Simulation summary

thermal ALD of Mo on Mo(110) using CpMo(CO)3H followed by (CH3)2NNH2, doses: 10 Pa for 2 s then 100 Pa for 10 s, with 5 s purges | a mean-field microkinetic model on RPBE//rev-vdW-DF2 (worse than guessing on published processes) (remark: this model missed its lab check; the model has no sink for the precursor's carbon, so any that stays limits growth; no growth of Mo, with solid C favoured; that may be false, as this functional puts deposition too far uphill; the precursor alone deposits more if its residues can form a compound) | net Mo GPC at 300 °C: 0.00 atoms/nm²